layer of (100)-oriented o-HfO2 with an amorphous SiO2 underlayer, Si atom (bonded to 5 O at 1.66 to 1.82 Å; bonded to the added O; 3.4 Å into the amorphous SiO2 from the interface) at interstitial O (charge -2; 4.1 Å into the amorphous SiO2 from the interface) in a stack
functional: r2SCAN ΔSCF on HSE06 geometries
remark: atoms' shifts narrowly missed their lab check; one small model of the interface; atoms move off their sites; the frozen core made Si's shifts 12% too large in test molecules; not converged with the cell's size
Si 2p core-electron binding energy shift (ΔCEBE), zeroed at the interior average of the amorphous SiO2 film without the defect: -1.57 eV

SiO2 on Si(001) (model 3), Si atom (bonded to 1 F at 1.59 Å, 2 O at 1.62 to 1.63 Å and 1 Si at 2.28 Å; bonded to the added F; 0.4 Å into the amorphous SiO2 from the interface) at a regular Si-Si bond with added 2 F (charge 0; 0.6 Å into the Si from the interface) in a stack
functional: r2SCAN ΔSCF on HSE06 geometries
remark: atoms' shifts narrowly missed their lab check; one small model of the interface; atoms move off their sites; the frozen core made Si's shifts 12% too large in test molecules; includes this model's interface dipole
ΔEB(Si 2p) referenced to the mean EB inside the Si without the defect: 2.97 eV